Simulation summary

Crystal  Symmetry  Theory  Volume [Å³ per atom]
LiCaRh4B4  F222  r2SCAN  13.9
LiSbO2  C2/c  r2SCAN+rVV10  15.1
Na2MnRuO4  P2/m  HSE06  10.7
GdPd2Hg  Fm-3m  r2SCAN  19.4